Computed values

| formula | system | functional | remark | activation energy barrier relative to an intermediate state [eV] | ETS relative to the separated reactants [eV] | reverse barrier, largest rise from a minimum to a saddle [eV] | largest energy rise from any state to any later state along the reaction coordinate, including product desorption [eV] |
|---|---|---|---|---|---|---|---|
| α-cristobalite SiO2(101) with 4.9 single silanols per nm² | reaction Mg-O-H* + SiCl4 → Mg-O-SiCl3* + HCl (next cycle's ligand exchange; following O-H* + MgCp2 → O-Mg(C5H5)* + CpH and then O-Mg(C5H5)* + H2O → O-Mg(OH)* + CpH; the grafted Mg is bonded to two O and one OH of the surface), 1.63 nm² cell | RPBE//r2SCAN+rVV10 | r2SCAN+rVV10 missed its lab check on barriers; a higher saddle may lie on the way; the starting surface has a lower form | 0.18 | -0.24 | 0.30 | 0.18 |